compound, symmetry, method, result
CaSn2Te3, P-3m1, r2SCAN+rVV10, stiffness coefficient c11 78.5 GPa; stiffness coefficient c12 20.3 GPa; stiffness coefficient c13 33.6 GPa; stiffness coefficient c33 68.9 GPa; stiffness coefficient c44 42.4 GPa; stiffness coefficient c14 18.0 GPa
ScRh3, P63/mmc, DFT-r2SCAN, scandium 3d density of states at the Fermi energy per eV per scandium atom 0.26; rhodium 4d density of states at the Fermi energy per eV per rhodium atom 0.60
orthorhombic Ag2Te2Se5, Ima2, r2SCAN+rVV10, nearest-neighbour Te–Se distance 2.48 angstrom; nearest-neighbour Ag–Se distance 2.58 angstrom
rhombohedral PtY2S, R-3m, DFT-r2SCAN, "real permittivity ε′ at 633 nm -0.18; optical dielectric constant (imaginary part, 633 nm) 6.7"